Within a mean-field microkinetic model on optB88-vdW//rev-vdW-DF2 (worse than guessing on published processes), the Rh(C2H4)2(acac)/Al(CH3)3 thermal ALD process for Rh on Rh(211) (doses: 10 Pa for 2 s then 100 Pa for 10 s, with 5 s purges, acac: acetylacetonate) (remark: this model missed its lab check; every site acts as a step edge in the model; the model has no sink for the precursor's carbon, so any that stays limits growth; saturation is unsure, as dense layers rebuild the surface; no growth of Rh, with solid C favoured; that may be false, as this functional puts deposition too far uphill) is found to have a net growth per cycle (GPC) of Rh at 100 °C of 0.00 atoms/nm², a net growth per cycle (GPC) of Rh at 200 °C of 0.00 atoms/nm² and a net growth per cycle (GPC) of Rh at 300 °C of 0.00 atoms/nm².